formula, space group, theory, remark, result
RbInUBr₆, "P3̄1c, #163", r2SCAN+U, -, valence band effective density of states N_v at 300 K 1.5e+20 cm^-3; splitting between the top valence band and the next same-spin band 0.00 eV; energy spacing ΔE between the α- and β-spin valence-band tops 0.22 eV
Pd₁₃Al₂, "P1̄, #2", r²SCAN, -, mean atoms-in-molecules (AIM) basin volume for Pd 16.0 Å^3; mean atoms-in-molecules (AIM) basin volume for Al 6.5 Å^3
ScPd₁₄Ga, "P4/mmm, #123", r²SCAN, -, interband part of Im ε(ω) at a photon energy of 0.5 eV 93; interband part of Im ε(ω) at a photon energy of 0.75 eV 66; interband part of Im ε(ω) at a photon energy of 1 eV 46; interband part of Im ε(ω) at a photon energy of 1.25 eV 36; interband part of Im ε(ω) at a photon energy of 1.5 eV 28; interband part of Im ε(ω) at a photon energy of 2 eV 19
Y₂CoZn₁₆, "R3m, #160", r²SCAN, "metallic, and in good metals electrons carry most of the heat", B/G 1.72; speed of longitudinal sound waves 4.83 km s⁻¹; transverse acoustic velocity 2.76 km s⁻¹; average sound velocity 3.07 km s⁻¹; Debye temperature 368 K; κ_min 0.93 W/mK
CuFe2InSe4, I-42m, r2SCAN shifted to the HSE06 gap, -, "computed absorption onset relative to the band gap 0.44 eV; E_onset (direct absorption, α = 10/μm) 2.62 eV; direct optical absorption coefficient α at λ = 589 nm 0.84 per μm; ideal solar cell efficiency for a 0.5 μm thick absorber with direct absorption only 15.1 %"
RbNa₂TaO₄, "I4̄2m, #121", r²SCAN, -, E_hull 35 meV atom⁻¹; cohesion energy 5.23 eV per atom; crystal density 4.66 g/cm3; DFT+SOC formation energy -2.451 eV per atom
CrTa2Se2S4, R3m, r2SCAN+rVV10, -, Fermi-level density of states g(E_F) in the presence of SOC 0.43 per eV per atom
AlB2-type ScB₂, -, r²SCAN, -, main component V_zz of the EFG tensor at Sc 1.13 ×10²¹ V/m²; (V_xx − V_yy)/V_zz at the Sc site 0.00; Sc quadrupolar coupling magnitude 6.03 MHz; highest NQR transition frequency for Sc 1.29 MHz; main component V_zz of the EFG tensor at B 0.52 ×10²¹ V/m²; (V_xx − V_yy)/V_zz at the B site 0.00
Mg₅Rh₄Cu, "P4/mmm, #123", r²SCAN, -, ΔE_f -0.4 eV per atom
CaNi₂Zn₉, "P6/mmm, #191", r²SCAN, -, CIE 1976 lightness 83; a* -4; CIE 1976 b* coordinate -1; C* 4
Cs₃Rb₂TlCl₆, "C2/m, #12", r2SCAN+rVV10, -, electron DOS mass m_de 1.5 mₑ; effective density of states in the conduction band at 300 K 4.7e+19 cm^-3; gap to the next-higher conduction band 0.55 eV; effective hole mass 3.7 mₑ; hole DOS mass m_dh 4.7 mₑ; valence band effective density of states N_v at 300 K 2.5e+20 cm^-3
C6H5IO, P212121, r2SCAN+rVV10, -, hole effective mass along [100] 2.6 mₑ; m_h* (∥ c) 3.1 mₑ; hole effective mass along [010] 39 mₑ
SrGeSeO₆, "P3̄1c, #163", r²SCAN, -, ab-plane hole mass 8.6 mₑ; m_h* (∥ c) 9.2 mₑ
AgSnTeO₆, "C2/c, #15", r²SCAN, -, T_CW -96 K
Ce₃ReN₆, "Cmc2₁, #36", r²SCAN, -, Fermi-level density of states g(E_F) in the presence of SOC 0.87 per eV per atom
Fr2NaMoI6, Fm-3m, r2SCAN+U+rVV10 shifted to the HSE06 gap, -, direct optical absorption coefficient α at λ = 589 nm 0.00 per μm; ideal solar cell efficiency for a 0.5 μm thick absorber with direct absorption only 3.7 %